DFT results

rev-vdW-DF2 run on surface reaction BBB* → B2* + B* on the Ni-terminated δ-Ni2Si(100) surface (axes b < a < c) (remark: the saddle has no imaginary mode on a rigid slab; the surface itself rearranges) finished: r‡(B–B), breaking bond = 2.55 Å, q_Bader(ads) at the TS = -1.06 e, zero-point energy correction to the forward activation energy = -0.04 eV
rev-vdW-DF2 run on BBB* → B2* + B* on Ru(0001) finished: r‡(B–B), breaking bond = 2.13 Å, abs(ν_imag) at the TS, rigid slab = 252 cm⁻¹, q_Bader(ads) at the TS = -0.04 e, zero-point energy correction to the forward activation energy = -0.04 eV